Calculated properties

Calculations on the (100) surface of Cs2SnCl3Br in I4mm (11.0 Å film) with HSE06 yield a calculated bandgap of 3.13 eV. With LDA, we obtain for the point defect Pt_Cu in Ag5Cu in Amm2 (1 out of 6) (remark: doubtful: it includes the strain energy of another functional's geometry) a ΔE_sub of -0.43 eV. With r2SCAN, we obtain for the neutral point defect Vac_Mn in CaMn2Bi2 in P-3m1 (30-atom supercell) a mean radial displacement of the defect's first coordination shell (positive outward) of -0.034 angstrom and a maximum atomic displacement in the host lattice of 0.087 angstrom. Calculations on the (100) surface of Ru3Rh in Imm2 (thickness t = 4.0 Å) with r2SCAN+SOC yield a calculated bandgap of 0.00 eV. With rSCAN, we obtain for a neutral Si-on-Cr antisite (site 2 of 2) in Cr5MnSi2 in P-4m2 (32-atom cell) a density of states within about 0.4 eV of the Fermi energy of 0.744 states/eV per atom. Calculations on the (100) surface of Co2Cu5 in Immm (4.9 Å film) with MS0 yield a net magnetization of 0.56 μB/atom. With r2SCAN, we obtain for the neutral point defect Vac_P in CoP2O7 in C2 (30-atom supercell) (remark: doubtful) a total magnetic moment per cell of 5.999 Bohr magnetons and a largest local magnetic moment (spin contribution) of 1.008 Bohr magnetons. With LDA, we obtain for Co3Ni4Al7 in P4mm (remark: doubtful: it includes the strain energy of another functional's geometry) a ΔE_f of -0.68 eV/atom. Calculations on Ta4Nb2C5 in C2/m with r2SCAN+SOC yield a density of states within about 0.4 eV of the Fermi energy of 0.336 states/eV per atom. Calculations on the (001) surface of K2MgH4 in I4/mmm (thickness t = 13.4 Å) with PBEsol yield an ionisation energy of 3.64 eV. Calculations on the neutral point defect Zr_i in Zr4InN in P2/m (24-atom supercell) with vdW-DF2 (remark: doubtful: the average over energy may be far from the value at the Fermi level itself, and can even change the other way) yield a density of states within about 0.4 eV of the Fermi energy of 0.786 states/eV per atom. With r2SCAN, we obtain for the (110) surface of HgGeSe in Pmn21 (thickness t = 9.9 Å) an ionisation energy of 4.79 eV. Calculations on the neutral point defect O_i in InAl5N5P in P3m1 (48-atom simulation cell, with respect to the elemental phases) with HSE06 (remark: doubtful: it includes the strain energy of another functional's geometry) yield an energy of formation of -2.09 eV. With PBEsol, we obtain for the (100) surface of Ba2CaReO6 in I4/m (thickness t = 5.9 Å) a surface formation energy of 0.95 J/m². Calculations on the (10-11) surface of ZrMn6Ge6 in P6/mmm (thickness t = 3.8 Å) with PBEsol yield a mean NN distance of 2.471 angstrom, an extent of the slab's atomic coordinates along the surface normal of 2.982 angstrom and a shortest interatomic distance of 2.413 angstrom. Calculations on C15 LaRh2 in Fd-3m with HSE06 (remark: doubtful: the average over energy may be far from the value at the Fermi level itself, and can even change the other way) yield a density of states within about 0.4 eV of the Fermi energy of 0.430 states/eV per atom.